Computed values

HSE06 gives Si on C's site near the interface of SiO2 on the polar faces of 4H-SiC (model 3) (6.4 Å into the 4H-SiC from interface 1, the Si face, (0001), of 4H-SiC against SiO2, at a site bonded to 4 Si) (remark: one site in one model; this method missed its lab check) an isotropic 29Si hyperfine parameter at the most spin-polarized atom in charge state +1 of -4.7 MHz.

HSE06 gives O-vacancy defect near the interface between SiO$_{2}$ and Si(111) (a-SiO$_{2}$ side, 4.5 Å from interface 1, site with 2 Si nearest neighbors) (remark: one site in one model; this method missed its lab check) an isotropic 29Si hyperfine parameter at the most spin-polarized atom in charge state +1 of -1111.0 MHz.